InGaZnO4 (amorphous, low density, 4.75 g/cm³), In atom (neighbours O at 1.99, 2.06, 2.14, 2.14 and 2.51 Å; nearest metal In at 3.13 Å; 2.62 Å from the defect) at interstitial H (charge 0; as H on metal; nearest metals Zn at 1.7 Å, In at 2.6 Å, In at 2.8 Å, In at 3.0 Å and Ga at 3.2 Å) by HSE06 on r2SCAN geometries (remark: a learned potential made the glass; the structure isn't a minimum in HSE06; this form is never the stable one in HSE06) => net s spin on the atom (in its PAW sphere) -0.004 electrons, net p spin on the atom (in its PAW sphere) -0.004 electrons, net d spin on the atom (in its PAW sphere) 0.002 electrons